Computed values

According to r²SCAN with HSE06 band edges, a Ta3Sn/diamond(001) stack (remark: this method failed its lab check) has an electron barrier of 3.79 eV and a hole barrier of 1.50 eV.

At the r²SCAN+rVV10 level, In(101) on top of ZnAl2O4(001) (spinel structure) (remark: this method failed a lab check: a work of adhesion's change between two substrates) shows a work of separation of 0.50 J/m², a work of adhesion (at most twice the metal's surface energy) of 0.50 J/m² and a contact angle of 91 degrees.